* InGaZnO₄ in the amorphous state, Ga atom (bonded to 4 O; 3.30 Å from the defect) at an O vacancy (charge +2; the missing O was bonded to 2 In and 1 Ga; nearest metals Ga at 2.1 Å, In at 2.5 Å, In at 2.5 Å, Ga at 2.6 Å and Ga at 3.3 Å): LAK on r2SCAN geometries (remark: such values missed their lab check; a learned potential made the glass) quadrupole coupling C_Q of ⁷¹Ga -20.6 MHz